Computed values

Calculations on BAl3N2As2 (P3m1) with HSE06 hybrid DFT yield a calculated band gap of 0.00 eV.

With HISS, we obtain for VMo (Cmmm, No. 65) a calculated band gap of 0.00 eV.

With GAM, we obtain for ruthenium diselenide (P42/mnm, No. 136) a calculated band gap of 0.00 eV. Experimentally, RuSe2 (Pa-3) has a band gap of 0.9 eV.

With HSE06 hybrid DFT, we obtain for KRbMg3GeP4 (P2, No. 3) (-1.2% uniaxial strain along [001]) a calculated band gap of 1.61 eV.

With r2SCAN+rVV10, we obtain for TaNbCo2Si2 (P-4m2, No. 115) (+0.75% biaxial strain in the (001) plane) a calculated band gap of 1.14 eV.

With mBJ, we obtain for Cs2NaInI4 (P2/m, No. 10) (+3% biaxial strain in the (001) plane, other dimensions held) a calculated band gap of 3.59 eV.

Calculations on MgCd4Hg3Se8 (P3m1, No. 156) with HISS yield a calculated band gap of 1.08 eV.

With PBE0, we obtain for pyrite-type SiO2 (Pa-3) a calculated band gap of 7.40 eV. Experimentally, SiO2 (quartz, P3121) has a band gap of 9.0 eV (approximate).